DFT results

Sr2Hf3O8 (C2/m), Sr vacancy by r2SCAN with HSE06 band edges => transition level ε(2−/−) measured from the VBM 1.67 eV, transition level ε(2−/−) measured down from the CBM 4.28 eV
wurtzite aluminium nitride, phosphorus-on-aluminum substitution by r2SCAN with HSE06 band edges => transition level ε(0/2+) measured from the VBM 4.08 eV, transition level ε(0/2+) measured down from the CBM 1.52 eV, transition level ε(2−/0) measured from the VBM 4.80 eV, transition level ε(2−/0) measured down from the CBM 0.80 eV
tetragonal C1 Fe1 Mg1 Y2 (P4/mmm, No. 123), (100)-oriented surface, YMg termination above YFeC and, on the other side, YFeC termination above YMg by r²SCAN => surface energy γ̄ (mean of top and bottom surfaces) 1.07 J/m^2, average isotropic surface stress (positive = tensile) 1.4 N/m
zircon-type ZrSiO$_4$, tantalum interstitial migration, net charge +5 by HSE => [0 0 1] migration barrier 1.71 eV
hexagonal Ba2 Ir1 O6 (P6$_3$mc, No. 186), (10-11)-oriented surface, Ba termination above O and, on the other side, Ba termination above 3 O by r²SCAN => surface energy γ̄ (mean of top and bottom surfaces) 0.62 J/m^2, average isotropic surface stress (positive = tensile) 0.5 N/m
monoclinic Bi1 O4 Y1 (P2/c, No. 13), native yttrium interstitial, in equilibrium with the phases into which the crystal would decompose by r2SCAN with HSE06 band edges => defect formation energy of the +3 charge state for E$_F$ at the valence band edge -1.08 eV, defect formation energy of the +1 charge state for E$_F$ at the valence band edge 2.84 eV
orthorhombic ordered Cd$_{0.25}$Zn$_{0.75}$Se (Amm2, No. 38), zinc vacancy, site 2a at 0 0 0.5 by r2SCAN+rVV10 with HSE06 band edges (remark: further charges may be stable) => number of unpaired electrons (q = +2) 0.00, number of unpaired electrons (q = -1) 1, number of unpaired electrons (q = -2) 0.00
spinel CdRh$_2$O$_4$, (110)-oriented surface, half a plane of Rh termination above O by r²SCAN => mean tensile surface stress (τ$_{11}$ + τ$_{22}$)/2 1.9 N/m